Computed values

When an O atom (neighbours Ga at 1.89 Å (which has 5 O), Ga at 1.90 Å (4 O), Zn at 1.95 Å (4 O), Zn at 2.32 Å (5 O)) in amorphous InGaZnO_x (In/Ga/Zn molar ratio 1/3/2) (pristine, quenched model 6, 1 eV broadening, energies calibrated against the measured ZnO peak) is calculated with r2SCAN with half a core hole (remark: such values missed their lab check; a learned potential made the glass), the X-ray absorption onset E_onset at the O K edge (0.25 Mb criterion) is 532.89 eV, the O K-edge XAS centroid (528–548 eV) is 539.06 eV and the O K-edge absorption peak energy (single peak) is 538.3 eV.
We ran PBEsol on HSE06 geometries on an As-for-Si substitution adjacent to a B-for-C substitution in 4H-CSi (P63mc, No. 186) (4H polytype, charge +1, spin 1/2, on the quasi-cubic site of C and the quasi-cubic site of Si, about C1 symmetry, nucleus: Si with 4 C at 1.88 to 1.91 Å, 4.77 Å from the atom with the most spin) (remark: probably depends on the cell's size) and found that its Voronoi atomic spin population ρ is 0.012 electrons.
When an interstitial Pt atom in cubic BN is calculated with DD-RSH-CAM (remark: a lower state may be missing; the guest may have taken a host atom's site; not converged with the cell's size; spin-orbit coupling matters here, and is left out; less sure for a partly filled d or f shell; this method missed its lab check), the transition level ε(2+/+) measured from the VBM is 2.27 eV, the transition level ε(2+/+) measured down from the CBM is 4.27 eV, the transition level ε(+/0) measured from the VBM is 3.14 eV, the transition level ε(+/0) measured down from the CBM is 3.40 eV, the transition level ε(0/−) measured from the VBM is 4.11 eV and the transition level ε(0/−) measured down from the CBM is 2.43 eV.
When the reactant complex of the gas-phase oxygen transfer NbCp(CO)3 + N2O → NbOCp(CO)3 + N2 (singlet) is calculated with r2SCAN-D4//ωB97X-D3(BJ) (remark: not checked against measurements), the enthalpy relative to the separated reactants at 298 K is -34.5 kJ mol⁻¹.